First-principles data

TiCu4Al (space group Cmmm, orthorhombic) was studied in DFT-r2SCAN, where its magnitude of C_Q(Al) equals 3.15 MHz and its Al NQR frequency ν_NQR (highest line) equals 0.911 MHz. Within DFT-r2SCAN, Sr3InAlSn2 (space group Imm2) is found to have a magnitude of C_Q(Al) of 3.09 MHz and an Al NQR frequency ν_NQR (highest line) of 0.912 MHz. Within DFT-r2SCAN, SrZnGe (space group P63/mmc, hexagonal) is found to have a magnitude of C_Q(Zn) of 32.9 MHz, a Zn NQR frequency ν_NQR (highest line) of 9.87 MHz, a germanium electric field gradient (V_zz) of -1.94 ×10²¹ V/m², a quadrupole asymmetry parameter for germanium of 0.00, a magnitude of C_Q(Ge) of 9.19 MHz and a Ge NQR frequency ν_NQR (highest line) of 1.53 MHz. Sc2Ni2Zn (space group P4/mbm) was studied in DFT-r2SCAN, where its magnitude of C_Q(Ni) equals 19.8 MHz, its Ni NQR frequency ν_NQR (highest line) equals 9.97 MHz, its zinc electric field gradient (V_zz) equals 5.25 ×10²¹ V/m², its quadrupole asymmetry parameter for zinc equals 0.00, its magnitude of C_Q(Zn) equals 15.5 MHz and its Zn NQR frequency ν_NQR (highest line) equals 4.65 MHz. SrZnIn (space group C2/m, monoclinic) was studied in DFT-r2SCAN, where its magnitude of C_Q(Zn) equals 10.2 MHz, its Zn NQR frequency ν_NQR (highest line) equals 3.03 MHz, its indium electric field gradient (V_zz) equals 9.26 ×10²¹ V/m², its quadrupole asymmetry parameter for indium equals 0.04, its magnitude of C_Q(In) equals 173 MHz and its In NQR frequency ν_NQR (highest line) equals 28.8 MHz. Within DFT-r2SCAN, LaPdAl4Ge2 (space group R-3m) is found to have a magnitude of C_Q(Pd) of 28.2 MHz, a Pd NQR frequency ν_NQR (highest line) of 8.45 MHz, a germanium electric field gradient (V_zz) of -2.50 ×10²¹ V/m², a quadrupole asymmetry parameter for germanium of 0.00, a magnitude of C_Q(Ge) of 11.9 MHz and a Ge NQR frequency ν_NQR (highest line) of 1.98 MHz. Within r2SCAN+rVV10, C4H4Al2Br6N2 (space group P21/c) is found to have a magnitude of C_Q(N) of 3.10 MHz and a N NQR frequency ν_NQR (highest line) of 2.58 MHz. CaScAg4 (space group Cmmm, orthorhombic) was studied in DFT-r2SCAN, where its magnitude of C_Q(Sc) equals 0.768 MHz and its Sc NQR frequency ν_NQR (highest line) equals 0.154 MHz. Within DFT-r2SCAN, LiLaBe2H8 (space group P-3) is found to have a magnitude of C_Q(La) of 50.5 MHz, a La NQR frequency ν_NQR (highest line) of 10.8 MHz, a beryllium electric field gradient (V_zz) of 0.49 ×10²¹ V/m², a quadrupole asymmetry parameter for beryllium of 0.00, a magnitude of C_Q(Be) of 0.627 MHz and a Be NQR frequency ν_NQR (highest line) of 0.313 MHz. Within DFT-r2SCAN, NaCuCl2 (space group Pnma, orthorhombic) is found to have a magnitude of C_Q(Cu) of 46.2 MHz and a Cu NQR frequency ν_NQR (highest line) of 23.2 MHz. Within r2SCAN+rVV10, Sr2PdZn (space group R3m, rhombohedral) is found to have a magnitude of C_Q(Zn) of 21.6 MHz and a Zn NQR frequency ν_NQR (highest line) of 6.48 MHz. Within DFT-r2SCAN, CaMg2Rh (space group Pnma, orthorhombic) is found to have a magnitude of C_Q(Mg) of 9.72 MHz, a Mg NQR frequency ν_NQR (highest line) of 2.67 MHz, a rhodium electric field gradient (V_zz) of 3.79 ×10²¹ V/m² and a quadrupole asymmetry parameter for rhodium of 0.44.